a solute Sc atom at the [001] symmetric tilt CSL boundary Σ17(410) in fcc Cu (Γ = 1/0.79 atoms/nm²) was studied in DFT-PBEsol (remark: only its sign in r2SCAN was checked against measurements), where its Rice-Wang embrittlement energy per solute atom, signed negative for embrittlers and positive for cohesion enhancers, solute at its lowest-energy site on either fracture surface equals 0.73 eV.
Within DFT-PBEsol, Cr at the Σ13 (31-40)[0001] symmetric tilt grain boundary in hcp Ru (one solute atom per 0.83 nm²) (remark: only its sign in r2SCAN was checked against measurements) is found to have a Rice-Wang embrittlement energy per solute atom, signed negative for embrittlers and positive for cohesion enhancers, solute at its lowest-energy site on either fracture surface of 0.52 eV.
Fe segregant at the Ti-terminated Ru(0001)/TiN(111) coincidence interface (1.01 nm² of interface per solute atom, surface cell ratio 16:13, relative rotation 13.9°, residual TiN strain 0.3% / 0.3%) was studied in DFT-PBEsol (remark: the same calculation in r2SCAN missed its lab check; an idealized interface, with no sites tried inside the TiN; the conductor would break within itself first), where its Rice-Wang embrittlement energy per solute atom, signed negative for embrittlers and positive for cohesion enhancers, solute ending up on the TiN fracture surface equals 1.07 eV.
Within DFT-r2SCAN, interstitial C at the coincidence interface of RhAl(110) with O-terminated α-quartz SiO2(0001) (1.25 nm² of interface per solute atom, surface cell ratio 10:6, relative rotation 0°, residual SiO2 strain 0.9% / -1.1%) (remark: this method missed its lab check; an idealized interface, with no sites tried inside the SiO2; the partner has distorted; the conductor would break within itself first; the fracture surfaces are metastable; the bare oxygen-rich face may have a lower form) is found to have a Rice-Wang embrittlement energy per solute atom, signed negative for embrittlers and positive for cohesion enhancers, solute ending up on the RhAl fracture surface of 0.23 eV.
interfacial F in the Cu(111)/TaN(111) coincidence cell (rocksalt TaN terminated by Ta) (0.72 nm² of interface per solute atom, surface cell ratio 13:9, relative rotation 13.9°, residual TaN strain -2.3% / -2.3%) was studied in DFT-PBEsol (remark: the same calculation in r2SCAN missed its lab check; an idealized interface, with no sites tried inside the TaN; the partner has distorted; the conductor would break within itself first), where its change in ideal work of separation per segregant atom, Rice-Wang thermodynamic model, segregant on the Cu fracture surface (negative if embrittling) equals -1.08 eV.
Within RPBE, Cl substituting for Si at the coincidence interface of Si-terminated NiSi2(111) with Ta-terminated WC-type TaN(0001) (one solute atom per 0.88 nm², matched at 7:12 surface cells, rotated by 10.9°, TaN strained by -1% and -1%) (remark: the same calculation in r2SCAN missed its lab check; an idealized interface, with no sites tried inside the TaN; the conductor would break within itself first) is found to have a Rice-Wang embrittlement energy per solute atom, signed negative for embrittlers and positive for cohesion enhancers, solute ending up on the NiSi2 fracture surface of -1.95 eV.
Within RPBE, yttrium at the Σ9 (114)[1-10] symmetric tilt grain boundary in bcc molybdenum (Γ = 1/0.84 atoms/nm²) (remark: only its sign in r2SCAN was checked against measurements) is found to have a Rice-Wang embrittlement energy per solute atom, signed negative for embrittlers and positive for cohesion enhancers, solute at its lowest-energy site on either fracture surface of -0.61 eV.
C replacing Si at the coincidence heterointerface of the tetragonal polymorph of WSi2, (110) face, and the N-terminated (111) face of TiN (0.71 nm² of interface per solute atom, surface cell ratio 4:9, relative rotation 0.2°, residual TiN strain 1.2% / 0.4%) was studied in DFT-PBEsol (remark: the same calculation in r2SCAN missed its lab check; an idealized interface, with no sites tried inside the TiN; the fracture surfaces are metastable), where its Rice-Wang embrittlement energy per solute atom, signed negative for embrittlers and positive for cohesion enhancers, solute ending up on the TiN fracture surface equals 0.39 eV.